MgAc2O4 (I4/mmm), neutral vacant oxygen site (next to 2 Mg), pure-element reservoirs, 35-atom supercell by MS2 (remark: doubtful: it includes the strain energy of another functional's geometry) → energy of formation 6.29 eV
TiPd7(100) surface (I4/mmm), film thickness 7.7 Å by DFT (r2SCAN) → specific surface energy 1.83 J m-2
tetragonal PbTiO3 (P4mm), Mg substituting for Ti, 1 in 8 by DFT (r2SCAN) → ΔE_sub 5.63 eV
AgBiSnS4 (Imma) by DFT (r2SCAN) → a-axis length 7.765 Å, b-axis length 7.940 Å, c-axis lattice parameter 11.19 Å
Sn8Si7C (P1) by HSE03 → DOS within ~0.4 eV of E_F 0.101 states/eV per atom
ordered AlAs0.5Sb0.5 (Pmc2_1) by optB88-vdW → polycrystalline P-wave velocity 5.092 km/s, aggregate shear-wave velocity V_S 2.896 km/s, Debye temperature from elastic constants 318.9 K
Mn3Ge (P6_3/mmc) by PBEsol+DMFT → largest persistent d-electron local moment in the paramagnet 1.520 μ_B, largest instantaneous d-electron local moment 2.420 μ_B
YLuO3 (Cm), nitrogen-on-oxygen substitution (site 7 of 9), substituted fraction x = 1/18 by revPBE0 (remark: doubtful: differences from other cells or methods may come from unequal k-meshes, smearings or other settings) → max. atomic spin moment m_s 0.538 μ_B